Computed values

YZr2Rh2 in I4/mmm | r²SCAN | modulus of rigidity 28.2 GPa | E-modulus 78.6 GPa | Poisson's ratio ν 0.39 | crystal density 7.25 g/cm3 | B 120 GPa | A^U 0.47
tetragonal In2AuSc3 in P4/mmm | r²SCAN | modulus of rigidity 38.8 GPa | E-modulus 100 GPa | Poisson's ratio ν 0.29 | crystal density 7.25 g/cm3 | B 81.2 GPa | A^U 1.2